Computed values

Within r²SCAN, TiVO4 (Cmmm) is found to have a formation energy of -2.94 eV/atom.

Within r²SCAN, Ag6Mg3Ge4O12 (C2/m, no. 12) is found to have a formation energy of -1.61 eV/atom.

Within r2SCAN+rVV10, GaRhSe3 (R3m) is found to have a formation energy of -0.59 eV/atom.

Within r²SCAN, ZrNb3O6 (P6322, no. 182) (spin polarization neglected) is found to have a formation energy of -2.73 eV/atom.

Within r²SCAN, YB2C4 (Cmmm, no. 65) is found to have a formation energy of -0.31 eV/atom.

Pb4MgSe5 (C2/m, no. 12) was studied in r2SCAN+rVV10, where its formation energy equals -0.80 eV/atom.

PbNb2O6 (Amm2, no. 38) was studied in r2SCAN+rVV10, where its formation energy equals -2.60 eV/atom.

Y3InCN (P63mc) was studied in r²SCAN, where its formation energy equals -0.98 eV/atom.

MgCdZn2Te4 (Pm, no. 6) was studied in r2SCAN+rVV10, where its formation energy equals -0.63 eV/atom.

Within r²SCAN, Ta4C3S2 (P3m1, no. 156) is found to have a formation energy of -0.85 eV/atom.

Within r²SCAN, W3MoOs4 (Pmm2, no. 25) is found to have a formation energy of 0.11 eV/atom.

AlSnF5 (P21/c) was studied in r²SCAN, where its formation energy equals -3.23 eV/atom.